DFT results

With DFT-r2SCAN, we obtain for Y3ZnGa2 [P-3m1] a heat of formation of -0.58 eV atom⁻¹.
With r²SCAN+rVV10, we obtain for BaBe2N2 [I4/mcm] a heat of formation of -1.19 eV atom⁻¹.
Calculations on Ag16ScAl7B8O32 [I-4] with DFT-HSE06 yield a heat of formation of -1.76 eV atom⁻¹.
With DFT-r2SCAN, we obtain for monoclinic rubidium tantalate [C2/m] a heat of formation of -2.86 eV atom⁻¹.
With r²SCAN+rVV10, we obtain for CaPbSe2 [P4/mmm] a heat of formation of -1.49 eV atom⁻¹.
Calculations on SrPd5 [P6/mmm] with DFT-r2SCAN yield a heat of formation of -0.38 eV atom⁻¹.
In the lab, CdFe2O4 (Fd-3m) shows a formation enthalpy of -1065 kJ/mol (298 K). With r²SCAN+U+rVV10, we obtain for spinel CdFe2O4 [Fd-3m] a heat of formation of -1.58 eV atom⁻¹.
With DFT-r2SCAN, we obtain for LaCoPO (lanthanum cobalt oxyphosphide) [P4/nmm] a heat of formation of -2.09 eV atom⁻¹.
With r²SCAN+rVV10, we obtain for vacancy-ordered double perovskite Rb2SnBr6 [Fm-3m] a heat of formation of -1.40 eV atom⁻¹.
Calculations on Pr12Mg60C [P-6m2] (spin-unpolarized) with DFT-r2SCAN yield a heat of formation of -0.05 eV atom⁻¹.
With DFT-r2SCAN, we obtain for K3GaS3 [P2_1/c] a heat of formation of -1.32 eV atom⁻¹.
Calculations on CaRhH2 [P4/mmm] with DFT-r2SCAN yield a heat of formation of -0.62 eV atom⁻¹.
With r²SCAN+U, we obtain for Mg3Co3(AsO4)4 [P-1] a heat of formation of -1.89 eV atom⁻¹.
Calculations on Mg8Cd16Zn7MnSe32 [I-4] with r²SCAN+rVV10 yield a heat of formation of -0.93 eV atom⁻¹.
Calculations on Zr8Ge7WO32 [I-4] with DFT-r2SCAN yield a heat of formation of -2.78 eV atom⁻¹.
With r²SCAN+rVV10, we obtain for Cs2In7Sb [P4mm] a heat of formation of -0.28 eV atom⁻¹.
With optB86b-vdW, we obtain for Ta2Te3 [C2/m] a heat of formation of -0.34 eV atom⁻¹.
Calculations on Sc3GeN2 [P6_3/mmc] with r²SCAN+rVV10 yield a heat of formation of -1.76 eV atom⁻¹.
With DFT-r2SCAN, we obtain for Ce3PI3 [I4_132] a heat of formation of -1.62 eV atom⁻¹.
With r²SCAN+rVV10, we obtain for AgHg2BSe4 [I-4] a heat of formation of -0.16 eV atom⁻¹.
Calculations on RbCu2Sb2 [I4/mmm] with r²SCAN+rVV10 yield a heat of formation of -0.16 eV atom⁻¹.
With DFT-r2SCAN, we obtain for Hf8BN7 [Fm-3m] a heat of formation of -1.77 eV atom⁻¹.
Calculations on Cu16Cd7SnSi8Se24S8 [Cm] with HSEsol yield a heat of formation of -0.54 eV atom⁻¹.
Calculations on Ca3IrO6 [R-3] with DFT-r2SCAN yield a heat of formation of -2.36 eV atom⁻¹.
Calculations on ZrSn2F8 [C2/m] with r²SCAN+rVV10 yield a heat of formation of -3.15 eV atom⁻¹.
With DFT-r2SCAN, we obtain for Gd8Al7SbO24 [P-1] a heat of formation of -3.35 eV atom⁻¹.
Calculations on Zn2Ge3O8 [P4_332] with DFT-HSE06 yield a heat of formation of -1.68 eV atom⁻¹.
Calculations on TaGe [Pnma] with DFT-r2SCAN yield a heat of formation of -0.07 eV atom⁻¹.
With DFT-r2SCAN, we obtain for Ca3Pt2Bi3 [Cmcm] a heat of formation of -0.85 eV atom⁻¹.
With r²SCANh, we obtain for Bi7InTi16O44 [P1] a heat of formation of -2.77 eV atom⁻¹.
With r²SCANh, we obtain for LiZn14Ge16SbO48 [R3] (spin-unpolarized) a heat of formation of -1.75 eV atom⁻¹.
Calculations on Sb2Te2S [R-3m] with r²SCAN+D4 yield a heat of formation of -0.19 eV atom⁻¹.